With r2SCAN+rVV10, we obtain for the reaction Si2H6 → SiH2(SiH3)* + H* on amorphous HfO2 with 6.7 OH per nm² (1.19 nm² cell) (remark: not checked against measurements; one patch of a glass that a learned potential made; other bonds change too) a reaction energy to the adsorbed products relative to the separated reactants (annealed surface) of -0.07 eV.
With r2SCAN+rVV10, we obtain for bis(acetylacetonato)dioxomolybdenum adsorbed on bare Ru(0001) surface (supercell area of 1.57 nm²) (remark: a bond of the adsorbed molecule is much longer than in the gas) a nearest-neighbour distance from the molecule's Mo to surface Ru of 2.72 angstrom, a nearest-neighbour distance from the molecule's O to surface Ru of 2.01 angstrom, a nearest-neighbour distance from the molecule's C to surface Ru of 2.22 angstrom, a Δd_max(Mo–O)/d_0 upon adsorption of 21 % and an adsorbate net charge from Bader analysis of -1.15 e.
Calculations on the reaction [CH3O]* + Ru(chd)(CO)3 → [CH3O]Ru(chd)(CO)2* + CO (Ru(chd)(CO)3 = tricarbonyl(1,3-cyclohexadiene)ruthenium) at a full inhibitor layer of trimethoxy(propyl)silane (bound by Si(nPr)(OMe)3 → SiC5H13O2* + CH3O*; 1.7 per nm²), less one molecule per cell, on clean TiN (100) facet (supercell area of 1.78 nm²) with r2SCAN+rVV10 (remark: not checked against measurements; a spectator ligand has slipped on or left its metal) yield a transition-state level, with the zero of energy at the separated reactants of 1.87 eV, an activation barrier from the adsorbed state of 2.94 eV, a ΔE_rxn (separated reactants → adsorbed products) of 1.35 eV and a reaction energy from the separated reactants to the separated products of 1.49 eV.
With r2SCAN+rVV10, we obtain for the reaction O-[C3H9Si]* + Ru(EtCp)(NC4H4) → O-Ru(NC4H4)* + [C3H9Si]EtCp (Ru(EtCp)(NC4H4) = (ethylcyclopentadienyl)(pyrrolyl)ruthenium) at a full inhibitor layer of (dimethylamino)trimethylsilane (bound by SiMe3(NMe2) + H* → SiC3H9* + C2H7N; 2.8 per nm²), less one molecule per cell, on a-SiO₂ (4.1 OH/nm²) (supercell area of 1.45 nm²) (remark: not checked against measurements; one patch of a glass that a learned potential made; the slab has a lower form) a ΔE_rxn (separated reactants → adsorbed products) of 2.60 eV and a reaction energy from the separated reactants to the separated products of 3.63 eV.
With r2SCAN+rVV10, we obtain for the reaction [C4H10O3Si]H* + HfCp(NMe2)3 → [C4H10O3Si]Hf(C5H5)(NMe2)2* + HNMe2 (HfCp(NMe2)3 = (cyclopentadienyl)tris(dimethylamido)hafnium) at a full inhibitor layer of butyltrihydroxysilane (bound by Si(nBu)(OH)3 → SiC4H11O3* + ½ H2; 5.4 per nm²), less one molecule per cell, on bare W(110) surface (supercell area of 1.48 nm²) (remark: not checked against measurements; an unconfirmed saddle; the reference layer relaxed to a lower form) a transition-state level, with the zero of energy at the separated reactants of 0.97 eV and an activation barrier from the adsorbed state of 1.72 eV.